Ba2HfP2N6 (R-3m) by r²SCAN -> theoretical density 6.03 g/cm³
CuCoSe₆ (P1̄) by r²SCAN -> mean atoms-in-molecules (AIM) basin volume for Cu 14.6 Å^3, mean atoms-in-molecules (AIM) basin volume for Co 10.4 Å^3, mean atoms-in-molecules (AIM) basin volume for Se 25.3 Å^3
Ta₂Mn₃Os (R3̄m) by r²SCAN -> ΔHf -0.2 eV/atom
Pt₄Zn₄Ga₃ (Immm) by r²SCAN -> product of resistivity and electron mean free path along the least favourable axis 13.2 ×10⁻¹⁶ Ω m²
Al(NH₃)₂I₃ (C2/m) by r2SCAN+rVV10 -> mean atoms-in-molecules (AIM) basin volume for Al 5.0 Å^3, mean atoms-in-molecules (AIM) basin volume for N 15.5 Å^3, mean atoms-in-molecules (AIM) basin volume for H 3.9 Å^3, mean atoms-in-molecules (AIM) basin volume for I 48.5 Å^3
K2PbSnS4 (Pmn21) by r2SCAN+rVV10 -> mean atoms-in-molecules (AIM) basin volume for K 22.2 Å^3, mean atoms-in-molecules (AIM) basin volume for Pb 31.8 Å^3, mean atoms-in-molecules (AIM) basin volume for Sn 18.9 Å^3, mean atoms-in-molecules (AIM) basin volume for S 37.7 Å^3
Mg₂Ir₅GaB₂ (P4/mbm) by r²SCAN -> shear modulus G 120 GPa, Young's modulus E 308 GPa, negative ratio of transverse to axial strain 0.28, theoretical density 14.1 g/cm³, bulk modulus (K) 236 GPa, universal elastic anisotropy (AU) 0.12
Nb₃Te₄ (P6₃/m) by r2SCAN+rVV10 -> density of states at the Fermi energy 0.48 per eV per atom
strontium sulfite (Pnma) by r²SCAN -> Bader partial charge averaged over Sr sites 1.69 e, Bader partial charge averaged over S sites 2.59 e, Bader partial charge averaged over O sites -1.43 e
Sc₃Zn₂Ga (P4/mmm) by r²SCAN -> Vzz(Zn) 0.94 ×10²¹ V/m², (Vxx − Vyy)/Vzz at the Zn site 0.00, absolute value of eQV_zz/h at the zinc nucleus 2.78 MHz, highest Zn NQR frequency 0.835 MHz, Vzz(Ga) -2.91 ×10²¹ V/m², (Vxx − Vyy)/Vzz at the Ga site 0.00
Ag₂CoF₆ (P2₁/c) by r2SCAN+U -> Bader partial charge averaged over Ag sites 1.08 e, Bader partial charge averaged over Co sites 1.96 e, Bader partial charge averaged over F sites -0.69 e
YFeAl₅ (P4/mmm) by r²SCAN -> mean atoms-in-molecules (AIM) basin volume for Y 15.3 Å^3, mean atoms-in-molecules (AIM) basin volume for Fe 29.2 Å^3, mean atoms-in-molecules (AIM) basin volume for Al 15.6 Å^3
YAgIn (P6̄2m) by r²SCAN -> electron occupation of the 5p subshell per indium atom 2.5, centroid of the occupied In 5p PDOS (EF = 0) -2.40 eV
LaMgRu₂Ge₂ (P4mm) by r²SCAN -> absorption cross section per unit volume of a small sphere in water from 400 to 700 nm 14 μm²/μm³, absorption cross section per unit volume of a small sphere in water from 700 to 1350 nm 3.4 μm²/μm³
SrEuAl₃O₇ (Cmm2) by r²SCAN -> electron occupation of the 5d subshell per europium atom 1.1, normalized first moment of the occupied Eu 5d projected density of states about the VBM -2.35 eV, electron occupation of the 4f subshell per europium atom 6.2, normalized first moment of the occupied Eu 4f projected density of states about the VBM -0.75 eV, electron occupation of the 3p subshell per aluminum atom 0.7, normalized first moment of the occupied Al 3p projected density of states about the VBM -3.02 eV
NaCmTiO₄ (P4/nmm) by HSE -> computed Eg^dir 3.55 eV, computed Eg (with SOC) 3.23 eV
MnPtTeO6 (P-31c) by r2SCAN+U -> shear modulus G 63.0 GPa, Young's modulus E 163 GPa, negative ratio of transverse to axial strain 0.30, theoretical density 7.38 g/cm³, bulk modulus (K) 121 GPa, universal elastic anisotropy (AU) 0.77
SrSnS3 (Cmcm) by r²SCAN -> electron DOS effective mass 0.19 m_0, Nc at 300 K 2.1e+18 cm^-3, energy of the next conduction band above the lowest one 1.75 eV, effective mass of holes 1.1 m_0, density of states effective mass of holes 1.4 m_0, effective density of states in the valence band at 300 K 4.1e+19 cm^-3
SrHgAl2Br8 (R-3) by r2SCAN+rVV10 -> ΔE(VB1–VB2) 1.18 eV
TiTaGaC (P6₃mc) by r²SCAN -> electron occupation of the 4p subshell per gallium atom 2.3, centroid of the occupied Ga 4p PDOS (EF = 0) -3.06 eV, electron occupation of the 2p subshell per carbon atom 3.3, centroid of the occupied C 2p PDOS (EF = 0) -4.38 eV
RbLaZnSe₃ (Cmcm) by r2SCAN+rVV10 -> hole effective mass along a 0.44 m_0, hole mass along the b-axis 3.1 m_0, hole eff. mass (c direction) 32 m_0
V₄W₄Cr (I4/mmm) by r²SCAN (remark: metallic, and in good metals electrons carry most of the heat) -> Pugh's ductility index (B/G) 3.59, compressional wave velocity 5.22 km s⁻¹, S-wave velocity VS 2.35 km s⁻¹, average speed of sound 2.65 km s⁻¹, Debye temperature TD 327 K, amorphous limit of the lattice thermal conductivity 0.94 W/mK
Ti2Zn3Ga3 (Pmmm) by r²SCAN -> reflectance at a wavelength of 450 nm 50 %, reflectance at a wavelength of 550 nm 52 %, reflectance at a wavelength of 633 nm 50 %, reflectance at a wavelength of 650 nm 50 %
LaNiO₃ (Imma) by r2SCAN+U -> magnetization 0.20 T, spin polarization at the Fermi level 100 %
ZnIn₃Sn (P2₁/c), 119Sn Mössbauer spectroscopy by r²SCAN -> isomeric shift of Sn referred to CaSnO₃ or SnO₂ 2.60 mm/s, QS(Sn) 0.55 mm/s, Vzz(Sn) -6.60 ×10²¹ V/m², (Vxx − Vyy)/Vzz at the Sn site 0.10
CaMgAg₂Ga₂ (P3̄m1) by r²SCAN -> density of states at the Fermi energy 0.37 per eV per atom
CrN (Pmmn) by HSE -> computed energy band gap 0.0 eV
La₃Al₄Si₆ (P3̄m1) by r²SCAN -> ΔHf -0.5 eV/atom
Mg₆Ga₅ (C2/m) by r²SCAN -> wavelength at the reflectance minimum 630 nm, R_min at the reflectivity dip 77 %
hcp sodium by r²SCAN -> density of states at the Fermi energy 0.46 per eV per atom
In₂NpBr₄Cl₂ (C2/m) by r2SCAN+rVV10 -> atomic volume 32 Å3/atom
Ca8Mg2Ag (C2/m) by r²SCAN -> ε′(633 nm) -8.6, imaginary part of the dielectric function at 633 nm 5.3